Mo in Im-3m, ordered substitutional alloy with Sn occupying 1/16 of the Mo sites, uncharged Mo15Sn ordered cell, symmetry Pm-3m, pulled along [100] under uniaxial stress
functional: r2SCAN
transverse strain ε_[010] under an applied tensile strain of 15%: -4.6 %
transverse strain ε_[010] under an applied tensile strain of 17.5%: -5.5 %

InP, Ag at the In position, total spin moment of 1 μB in the -1 charge state and 0 μB in the -2 charge state
functional: HISS
remark: such barriers missed their lab check, and real ones can be far lower
classical electron-capture energy barrier from the crossing of the configuration-coordinate curves, initial charge -1: 0.72 eV
Marcus-theory energy barrier to electron capture, initial charge -1: 0.99 eV
nonradiative hole capture barrier in the Marcus approximation, charge state -2 before capture: 0.53 eV

interstitial oxygen near the interface between amorphous HfO2 and the underlying amorphous InGa3Zn2O8, at a depth of 4.1 Å in amorphous HfO2 from interface 2, bonded to 2 Hf + 1 O for q = 0 and to 5 Hf for q = -2
functional: HSE06
remark: one site in one model; not converged with the cell's size; its depth differs with its charge; this method missed its lab check
effective correlation energy U_eff at charge state -1: -0.69 eV

*Ni(PF3)4 decomposition to *Ni(PF3)3 + *PF3 over the Ni/Si-terminated (010) facet of NiSi (lattice constants b < a < c)
functional: rev-vdW-DF2
remark: this method missed its lab check; the surface itself rearranges; only an estimate, as no saddle converged
energy barrier for the surface reaction from the adsorbed initial state: 1.40 eV
apparent activation energy relative to the gas-phase reactant: 0.94 eV

initially bare α-Al2O3(1-102), after replacing 12.3 O per nm² by S, reaction O(surface) + 1/2 S2(g) → S(surface) + 1/2 O2(g), 1.22 nm² slab cell
functional: HSE06//r2SCAN+rVV10
remark: not checked against measurements; a rebuilt layer, which a real surface needn't reach
cumulative average reaction energy up to this coverage, starting from zero: 2.39 eV

a Si vacancy near the interface of Al2O3 on Si(001), 1.8 Å into the Si from interface 2, the lower (001) face of Si against Al2O3, at a site bonded to 4 Si
functional: HSE06
remark: one site in one model; a nearby site is lower; a lower state of another sort isn't counted; the defect moves or rebonds away from this site; includes a wider rearrangement of the stack; the carrier is trapped on other atoms nearby; this method missed its lab check
effective correlation energy U_eff at charge state 0: 1.91 eV
effective correlation energy U_eff at charge state -1: 0.03 eV

amorphous Ga-Zn-O with Ga:Zn = 1:5, O atom (of a hydroxyl; neighbours Zn at 2.06 Å (which has 4 O), Zn at 2.14 Å (5 O), Ga at 2.15 Å (5 O); H at 0.970 Å; 0.97 Å from the defect) at interstitial H (charge +1; as a hydroxyl; nearest metals Zn at 2.5 Å, Zn at 2.5 Å, Ga at 2.7 Å, Zn at 2.9 Å and Zn at 3.3 Å)
functional: LAK with a full core hole on r2SCAN geometries
remark: such values missed their lab check; a learned potential made the glass
O K-edge NEXAFS onset shift referenced to the same atom without the defect: 0.79 eV
O K-edge XAS centroid shift vs. the same atom in the defect-free structure: 0.50 eV

Rh(EtCp)(cod) adsorbed on Rh(211) precovered with 11.2 H per nm², 1.78 nm² cell, cod: 1,5-cyclooctadiene
functional: r2SCAN+rVV10//rev-vdW-DF2
remark: the same calculation in rev-vdW-DF2 missed its lab check on clean surfaces; an adsorbate's ring lies on the surface, and has nearly left its metal; the slab's lower magnetic state isn't used
energy of adsorption (negative = exothermic): -3.01 eV

CdTe, native Te interstitial, total spin moment of 0 μB in the +2 charge state and 1 μB in the +1 charge state
functional: HISS
remark: the same atoms are lower as another defect; one vibration describes it poorly; such barriers missed their lab check, and real ones can be far lower
classical hole capture barrier at charge +1 from the configuration coordinate diagram: 0.47 eV

Mg-substituted wurtzite ZnS (25% cation-site substitution), σ = 0, single SQS configuration, Zn36Mg12S48
functional: LDA
remark: not checked against measurements
open-circuit LA velocity along c, vL^D: 6.11 km/s

GaN, pair made of S at the N position and a Ga-site vacancy, total spin moment of 1 μB in the -1 charge state and 0 μB in the -2 charge state
functional: HISS
remark: such values missed their lab check
0 K emission peak width (FWHM) for capture of a CBM electron by the -1 charge state: 0.45 eV
emission linewidth at 0 K for hole capture by the -2 charge state: 0.44 eV

an extra O atom in amorphous Ti38B25N37, in one cell, at the highest saddle of the easiest endless path, with nearby atoms B 1.49, B 1.69, B 1.73, Ti 2.04, Ti 2.61 Å away, without zero-point energy
functional: PBEsol on rescaled r2SCAN geometries
remark: not checked against measurements; a site's energy may be too low, if the glass itself settled; a most stable site has a host atom moved to another place, and a lower one may have been missed; for H in metallic glasses such barriers are mostly above the measured ones; a learned potential made the glass
activation energy for diffusion: 3.31 eV

H interstitial near the SiO2–Si(111) interface, interface 1, 0.8 Å deep in Si, 2 bonded Si neighbours when charged +1, 1 when charged -1
functional: HISS
remark: one site in one model; shallow levels aren't counted; its depth differs with its charge
equilibrium trap charge state with EF at Ev of Si: 1 e
q at EF = E_CBM of Si: -1 e

Si(110), with one H on each top Si atom, etch step (*Si)(*SiH)2Si(OH) + OH(g) → Si-O-Si, with the radical bridging the two atoms whose bond has parted (OH• breaking the Si-Si chain bond), 1.25 nm² cell
functional: HSE06-D3(BJ)//r2SCAN+rVV10
remark: not checked against measurements
reaction energy referenced to the separated reactants: -1.94 eV

(101) surface of α-cristobalite SiO2 with 4.9 Q³ silanols/nm², band of the torsion of OH bonded to Hf (mixed with the bend of OH bonded to Hf and Si; one mode per cell) at the reacting site after the step O-HfCl2(OH)* + H2O → O-HfCl(OH)2* + HCl (earlier: HfCl4 binds at O-H and loses Cl as HCl, then H2O replaces the grafted group's Cl with OH, releasing HCl), 1.6 nm² per periodic cell
functional: r2SCAN+rVV10
remark: not checked against measurements; the product may have lower forms; less sure, as it couples to atoms that were held
surface-normal component of the infrared intensity per cell: 54 km/mol

GaP, Pd at the Ga position
functional: HSE06
max. stable charge state q: 1 e

the aqueous cleavage of the Si-O bond of Si(CH3)2-O in the ring Si(CH3)2O(SiH2O)3 (a cluster model of a low-k organosilicate) by HF, 3 further explicit waters, etchant at 1 mol/L, associative path
functional: ωB97M-V/C-PCM//B3LYP-D4
remark: this method missed its lab check
Δ‡G at 25 °C (greatest increase from the reactants or any preceding local minimum): 108.5 kJ mol⁻¹
log10 k (Eyring, per bond, k in s⁻¹, 25 °C, 1 M etchant): -6.2

EtSH adsorbed on bare Ge(111), with adatoms and rest atoms (2×2), 0.60 intact molecules per nm²
functional: RPBE-D3//r2SCAN+rVV10
remark: the same calculation in r2SCAN+rVV10 missed its lab check; a bond of the surface opens
adsorption energy, defined as E(adsorbate/surface) − E(surface) − E(free adsorbate): -0.46 eV

short-circuited SrRuO3/PbTiO3/SrRuO3 (001) capacitor with a tetragonal P4mm film and SrO-terminated electrodes, 17 cation planes thick, ending in TiO2, cubic perovskite SrRuO3 strained to fit the film, abrupt single-domain model, with Nb in place of all the outermost cations at its top interface, polarized away from the top interface, reached by spontaneous reversal from the opposite polarity
functional: LDA on r2SCAN+rVV10 geometries
remark: not checked against measurements; sensitive to the k-mesh; carriers spilled into the film in r2SCAN+rVV10, so barriers and fields reflect a pinned band edge, not the interface; electrons in the film probably pin an interface's barrier; sensitive to spin in the reference capacitor; a band edge is near the Fermi level in r2SCAN+rVV10, so carriers may spill into the film in the reference capacitor
shift of the top interface's electron barrier from the stoichiometric interface's (with the stoichiometric capacitor polarized the opposite way): 0.40 eV

4H-SiC in P63mc, Si on C's site next to interstitial C, 4H polytype, charge +1, spin 1/2, on the quasi-cubic site of C, about Cs symmetry, nucleus: Si with 4 C at 1.85 to 1.88 Å, 2.76 Å from the atom with the most spin, mean of 2 alike
functional: PBEsol on HSE06 geometries
remark: this charge is never the stable one; the isotropic part lacks core polarization
²⁹Si isotropic hf coupling (Axx + Ayy + Azz)/3: -85.6 MHz
anisotropic ²⁹Si hyperfine constant b (A∥ = a + 2b): -7.93 MHz

GaSb, Ga-site vacancy, total spin moment of 1 μB in the -2 charge state and 0 μB in the -3 charge state
functional: HISS
remark: such values missed their lab check
vertical transition energy for radiative electron capture, initial charge state -2: 0.35 eV
E_opt (vertical), electron photoionization to the conduction band from charge -3: 0.62 eV
vertical optical emission energy, defect to valence band, charge -3 before capture: 0.46 eV
Franck-Condon photoionization energy for hole release from charge -2: 0.73 eV

gaseous SbH2(OtBu), name: (tert-butoxo)dihydridoantimony
functional: ωB97M-V without VV10//ωB97X-D3(BJ)
remark: not checked against measurements
mean static electronic polarisability: 14.4 Å3

non-crystalline GeO2, one H2O molecule, static structure, most stable location in one simulation box, center-to-nearest-atom distance in undisturbed glass: 2.4 Å, shortest contact: H···O 1.77 Å
functional: r2SCAN+rVV10
remark: a learned potential made the glass
maximum guest harmonic frequency in the frozen-host approximation: 3760 cm⁻¹
ω_harm of the guest (2nd highest mode, fixed host): 3330 cm⁻¹
3rd highest harmonic vibrational wavenumber of the guest in the rigid glass: 1590 cm⁻¹
4th highest harmonic normal-mode frequency of the gas species with the glass network fixed: 850 cm⁻¹
5th highest harmonic normal-mode frequency of the gas species with the glass network fixed: 590 cm⁻¹
6th highest harmonic normal-mode frequency of the gas species with the glass network fixed: 410 cm⁻¹

Re-doped 2H-WSe2 (P63/mmc, 12.5% of W sites substituted, 2.0×10²¹ cm⁻³), bulk layered material, dopants in the neutral charge state, periodically repeated, pristine-host r2SCAN+rVV10 cell, C2v (mm2) point symmetry at the dopant site, without SOC
functional: TASK on r2SCAN+rVV10 geometries
remark: not checked against measurements; another form is close in energy, and other methods may prefer it; its carriers are neither clearly free nor bound
center of the conduction-band Re d level relative to the valence band edge: 2.13 eV
lower edge of the Re d level in the conduction band relative to the VBM: 1.52 eV
top of the Re-derived d level resonant in the conduction band, referenced to Ev: 2.77 eV
fractional occupation of the Re d level in the conduction band: 0.0 %
Re character of the Re d level in the conduction band: 33 %

non-crystalline Zr2Al2O7, reaction Zr-O + HBr → Zr-Br + H-O of one molecule with one Zr-O bond, reaction at one typical 2.11 Å bond, where the attacked Zr has 7 O ligands and the departing O binds 1 Al and 2 Zr at 107° and 115° to that bond
functional: r2SCAN+rVV10
remark: this method missed its lab check on reaction energies; a learned potential made the glass; other bonds change too; the search is unsure in glasses with a metal; the molecule falls apart with no barrier; the attacked bond doesn't fully break
ΔrE relative to the infinitely separated molecule and glass, negative if exoergic: 2.88 eV

amorphous In-Ga-O with In:Ga = 1:1, Ga atom (bonded to 5 O at 1.85 to 2.12 Å), defect-free, melt-quenched sample 6
functional: LAK on r2SCAN geometries
remark: such values missed their lab check; a learned potential made the glass
⁷¹Ga quadrupolar coupling constant C_Q: -30.0 MHz

romarchite (SnO), pair made of In at the Sn position and Y at the Sn position, charge state 0
functional: r2SCAN
remark: such values missed their lab check, which had only other elements
Sn 3d EB(defective) − EB(pristine) in the initial-state picture for an atom 5.3 Å from the defect centre: 0.03 eV

amorphous In-Zn-O with In:Zn = 1:1, O atom (bonded to 1 In and 3 Zn; 3.63 Å from the defect) at interstitial H (charge -1; as a hydroxyl; nearest metals Zn at 2.5 Å, Zn at 2.6 Å, Zn at 2.7 Å, In at 2.9 Å and Zn at 3.2 Å)
functional: HSE06 on r2SCAN geometries
remark: such values missed their lab check; a learned potential made the glass; it may ionize in a larger cell; metals trap two of the electrons, and in HSE06 such forms are almost never as stable as charge +1
¹⁷O quadrupolar coupling constant C_Q: 3.54 MHz

amorphous In-Ga-O with In:Ga = 1:2, Ga atom (bonded to 6 O at 1.89 to 2.25 Å), defect-free, melt-quenched sample 3
functional: LAK on r2SCAN geometries
remark: such values missed their lab check; a learned potential made the glass
⁷¹Ga quadrupolar coupling constant C_Q: 18.6 MHz

C on O's site with added H near the interface of amorphous SiO2 on β-Ga2O3(-201), depth 3.2 Å in β-Ga2O3 (from interface 1)
functional: r2SCAN
remark: one site in one model; includes a wider rearrangement of the stack; an unsure charge correction; its depth differs with its charge; the passivant doesn't stay bonded at the defect; not checked against measurements
binding energy (positive if bound) relative to a free H atom (Fermi level at the VBM of β-Ga2O3): 6.77 eV

the reaction H2* + Cl* → HCl* + H* on Al/Ir-terminated IrAl(110) precovered with 7.8 Cl per nm², 1.02 nm² cell
functional: rev-vdW-DF2
remark: the layer rearranges into a higher form than its reference, and a lower one may exist
hydrogen–hydrogen distance in the transition structure (bond being broken): 0.92 Å
dTS(H-Cl), forming bond: 1.74 Å
abs(ν_imag) at the TS, rigid slab: 688 cm⁻¹
net Bader charge of the adsorbate at the transition state: -0.38 e
E_ZPE(TS) − E_ZPE(IS): 0.02 eV

post-reaction complex of the ligand exchange InF3 + Ga(CH3)3 → In(CH3)F2 + Ga(CH3)2F in the gas phase, calculated as a singlet
functional: ωB97X-D3(BJ)
Ga-F internuclear distance for the bond formed in going from reactants to products: 1.97 Å
Mayer bond order (MBO) of the Ga–F bond created during the reaction: 0.46